Computed values

| Formula | Case | Functional | Remark | Result |
|---|---|---|---|---|
| 2H-MoSe2:N (P63/mmc, [N] = 5.0×10²⁰ cm⁻³, 1.56% of Se sites) | bulk layered material, ordered neutral dopants, lattice constants fixed at pristine r2SCAN+rVV10 values, SOC neglected | TASK on r2SCAN+rVV10 geometries | not checked against measurements; its carriers are neither clearly free nor bound; the valence band edge is ill-defined | theoretical average energy above E_v of the dopant-induced gap band in the minority-spin channel 0.16 eV; theoretical E_bottom(in-gap impurity band, minority spin) − E_VBM 0.11 eV; theoretical minority-spin in-gap impurity band maximum above the valence band edge 0.25 eV; degree of filling of the minority-spin dopant band in the forbidden gap 9 %; N character of the minority-spin in-gap impurity band 11 %; fraction of the minority-spin in-gap impurity band localized on the nearest neighbors of N 15 % |
| N-doped 3C-SiC (F-43m) with 3.7% of the Si sites substituted (1.8×10²¹ cm⁻³) | neutral impurities periodically arranged on sites of 3m symmetry, undoped crystal's r2SCAN cell dimensions, no spin-orbit interaction | HSE06 on r2SCAN geometries | not checked against measurements; the valence band edge is ill-defined | theoretical average energy above E_v of the dopant-induced gap band in the minority-spin channel 0.35 eV; theoretical E_bottom(in-gap impurity band, minority spin) − E_VBM -0.32 eV; theoretical minority-spin in-gap impurity band maximum above the valence band edge 0.74 eV; degree of filling of the minority-spin dopant band in the forbidden gap 100 %; N character of the minority-spin in-gap impurity band 19 %; fraction of the minority-spin in-gap impurity band localized on the nearest neighbors of N 24 % |
| heavily boron-doped 4H-SiC (P6_3mc) with 1.56% carbon-site substitution (7.6×10²⁰ cm⁻³) | neutral dopant in a periodic supercell, quasi-cubic site with 4 Si neighbors, undoped r2SCAN lattice parameters, 3m site symmetry, without SOC | TASK on r2SCAN geometries | not checked against measurements; another form is close in energy, and other methods may prefer it; its carriers are neither clearly free nor bound; the valence band edge is ill-defined | theoretical average energy above E_v of the dopant-induced gap band in the minority-spin channel 0.18 eV; theoretical E_bottom(in-gap impurity band, minority spin) − E_VBM 0.07 eV; theoretical minority-spin in-gap impurity band maximum above the valence band edge 0.30 eV; degree of filling of the minority-spin dopant band in the forbidden gap 39 %; B character of the minority-spin in-gap impurity band 16 %; fraction of the minority-spin in-gap impurity band localized on the nearest neighbors of B 16 % |
| carbon-doped InP (F-43m) with a dopant concentration of 6.1×10²⁰ atoms/cm³ (3.12% of the indium replaced) | periodic array of neutral dopants, at the undoped r2SCAN+rVV10 lattice, site symmetry 3m, no spin-orbit coupling | TASK on r2SCAN geometries | not checked against measurements; another form is close in energy, and other methods may prefer it | theoretical average energy above E_v of the dopant-induced gap band in the minority-spin channel 1.33 eV; theoretical E_bottom(in-gap impurity band, minority spin) − E_VBM 1.23 eV; theoretical minority-spin in-gap impurity band maximum above the valence band edge 1.38 eV; degree of filling of the minority-spin dopant band in the forbidden gap 0.0 %; C character of the minority-spin in-gap impurity band 29 %; fraction of the minority-spin in-gap impurity band localized on the nearest neighbors of C 16 % |